First-principles data

Al8PAs5Sb2 (space group R3m, rhombohedral), biaxially strained by -1% in the (11-20) plane / PBEsol / elastic strain energy 2.160 meV/atom / mean biaxial stress (tension positive) -1.403 GPa
Cs2Ca2AsSb (space group P4mm, tetragonal) / PBEsol / calculated direct band gap 1.655 eV
Cs3TeO3F3 (space group R3, rhombohedral) / SevenNet-l3i5 (machine-learned potential) / G_VRH 9.83 GPa / modulus of elasticity (Hill average) 26.41 GPa / single-crystal elastic constant C11 40.35 GPa / single-crystal elastic constant C12 20.52 GPa / single-crystal elastic constant C13 24.14 GPa / single-crystal elastic constant C33 33.77 GPa
Ag6Pd (space group R-3, rhombohedral) / HSE06 / average volume per atom 17.3 Å³/atom
W2MoReSe8 (space group Imm2, orthorhombic), biaxially strained by +3% in the (010) plane, cell otherwise fixed / r2SCAN+D3(BJ) / N(E) within ~0.4 eV of EF 0.256 states/eV per atom / elastic strain energy 19.24 meV/atom / mean biaxial stress (tension positive) 4.897 GPa
Cs2Rb2HgSb2 (space group R-3m, rhombohedral) / r2SCAN (remark: without LO-TO splitting) / highest optical phonon frequency at Γ 187 1/cm
Ga4GeO4 (space group Cmc21, orthorhombic) / SevenNet-l3i5 (machine-learned potential) / G_VRH 17.38 GPa / modulus of elasticity (Hill average) 47.81 GPa / ν (Hill average) 0.376 / polycrystalline P-wave velocity 4.516 km s⁻¹ / transverse sound velocity vt of the polycrystalline aggregate 2.016 km s⁻¹ / θD from elastic constants 258.7 K
Cd3S2Te (space group Cm), +3% biaxial strain in the (001) plane / HSE06 / maximum first-shell S–neighbour separation r_max 2.681 Å / perpendicular strain ε⊥ along the (001) normal -2.358 %
wolframite-type NiMoO4 / PBEsol / average volume per atom 10.2 Å³/atom
Cu2ZnSiS4 (space group Pmn21, orthorhombic), ε_[001] = -0.75%, uniaxial / DD-r2SCANH / optical absorption threshold at 10 per micron 4.077 eV / reflectance R at λ = 589 nm 19.48 % / index of refraction at 589 nm 2.580 / extinction coefficient k at 589 nm 0.000 / index of refraction at 193 nm 2.752 / extinction coefficient k at 193 nm 1.182
Zr4HfCrN6 (space group C2/m, monoclinic) / WC (remark: doubtful: it includes the strain energy of another functional's geometry) / heat of formation -1.65 eV atom⁻¹
IrCo2Cu2Al5 (space group C2/m) / LDA (remark: doubtful: it includes the strain energy of another functional's geometry) / heat of formation -0.45 eV atom⁻¹
ordered Si0.5Ge0.5 (space group P-4m2, tetragonal) / HSE06 / average volume per atom 21.3 Å³/atom
Sn2ZnSSe2 (space group Cmc21, orthorhombic) / HSE06 / calculated direct band gap 1.992 eV
As2SSe2 (space group R-3m, rhombohedral) / HSE06+D3 / unit cell dimension a 3.689 Å / c lattice constant 27.85 Å / ρ_calc 5.159 g/cc / avg. NN distance rNN 2.601 Å / minimum distance from Se to its nearest neighbors 2.582 Å / maximum first-shell Se–neighbour separation r_max 2.582 Å
Co3Ni2Cu2 (space group R3m, rhombohedral), at a pressure of 9 GPa / MS-B86bl / net magnetic moment μ 0.92 μB per atom
Cs4CdZnSn2 (space group C2/m, monoclinic) / LDA / calculated Eg 0.25 eV
CdAl2O4 (space group Imma, orthorhombic) / HSE06 / calculated direct band gap 3.884 eV / G_VRH 91.83 GPa / modulus of elasticity (Hill average) 238.5 GPa / ν (Hill average) 0.299 / polycrystalline P-wave velocity 7.850 km s⁻¹ / transverse sound velocity vt of the polycrystalline aggregate 4.204 km s⁻¹
WNb2Co (space group R-3m, rhombohedral) / PET-OMat-S (machine-learned potential) (remark: without LO-TO splitting) / highest optical phonon frequency at Γ 232 1/cm
α-Ta2C, biaxially strained by -1.5% in the (10-10) plane / LDA (remark: doubtful) / Fermi velocity averaged over the Fermi surface 3.905 10⁵ m/s
ScPt3Ge (space group P4mm, tetragonal) / PET-OMat-S (machine-learned potential) / average volume per atom 18.7 Å³/atom
Si2H2Cl4 (space group P21/c, monoclinic) / HSE06+D3 (remark: without LO-TO splitting) / highest optical phonon frequency at Γ 2280 1/cm
W2IrPtNi2 (space group P4mm) / HSE06 (remark: without LO-TO splitting) / highest optical phonon frequency at Γ 256 1/cm
Ca6Cd2N (space group Fm-3m, cubic) / r2SCAN (remark: doubtful) / N(E) within ~0.2 eV of EF 0.721 states/eV per atom